Task: estimate the DFT (r2SCAN) result for Si dangling bond with two N and one O back bonds near the Si(001)/Si4O5N2 interface (4.1 Å into the amorphous Si4O5N2 from interface 1, total charge 0, reaction: Si-H + H2O → Si-OH + H2) (remark: one path at one site in one model; an end point may not be fully relaxed; more than one step, with one saddle converged; not checked against measurements).
Answer: transition-state energy relative to the isolated neutral passivated site and gas-phase H2O -0.25 eV